Calculated properties

DFT (r2SCAN) predicts that a (10-10) slab of Zn18Mg18OSe17S18 in No. 156 has a surface energy per unit area of 0.5 J/m^2.

DFT (PBEsol) predicts that Ti4As3 in No. 220 has a modulus of rigidity of 82 GPa and a modulus of elasticity in tension of 207 GPa.